Simulation summary

| compound | symmetry | case | theory | result | measured |
|---|---|---|---|---|---|
| orthorhombic B3 In1 N4 | Amm2, no. 38 | +0.75% biaxial strain in the (010) plane | HSE06 | volume 9.8 Å³ per atom | - |
| hexagonal Mn3Ge | P63/mmc | +1.5% uniaxial strain along [0001], other dimensions held | GGA-PBEsol | net magnetic moment 1.14 μB per atom | unstrained Mn3Ge (D0_22, I4/mmm): saturation moment per atom = 0.23 μB (298 K, composition Mn3.4Ge) |
| orthorhombic ordered PbSnS1.5Te0.5 | Pmm2, no. 25 | -3.6% uniaxial strain along [100] | r²SCAN | energy relative to the unstrained cell 6.393 meV/atom; uniaxial stress, positive in tension -1.971 GPa | - |
| rhombohedral F1 I1 N2 Sr4 | R-3m, no. 166 | - | HSE06 | density 4.758 g/cm³; mean distance to the nearest neighbour 2.743 Å; lattice constant a 3.895 Å; lattice constant c 41.78 Å; mean distance from the I site to its 6 nearest neighbours 3.442 Å | - |
| hexagonal Se8 Ta3 W1 | P-6m2, no. 187 | - | HSEsol | computed band gap 0.00 eV | - |
| orthorhombic Mg2 Se2 Sn3 Te3 | Immm, no. 71 | -0.75% biaxial strain in the (001) plane | r²SCAN | computed smallest direct gap 0.567 eV | - |
| Na3TaS4 | I-42m | - | GGA-PBEsol | hole mass (harmonic mean over directions) 3.459 m_e | - |
| tetragonal Co1 Ga5 Y1 | P4/mmm, no. 123 | - | GGA-PBEsol | volume 16.6 Å³ per atom | - |
| BaTiRuO6 | P-31m | - | PBEsol+DMFT | largest lasting moment of a d shell in the paramagnet 0.426 μB; largest instantaneous moment of a d shell 1.727 μB; mass enhancement of the quasiparticles 1.128 | - |
| NiAs-type PtSn | P6_3/mmc, no. 194 | +1.5% biaxial strain in the (11-20) plane | BEEF-vdW | density of states within about 0.2 eV of the Fermi level 0.443 states/eV per atom; mean Fermi velocity 8.345 10⁵ m/s; energy relative to the unstrained cell 4.449 meV/atom; mean in-plane stress, positive in tension 2.245 GPa | - |
| monoclinic ordered SrCuCrTe0.5S2.5 | Pm, no. 6 | - | HSE06 | computed band gap 1.23 eV | - |
| C4H3BrN2 | P21/c | at 2 GPa | MS-B86bl | mean electron effective mass 3.36 electron masses | - |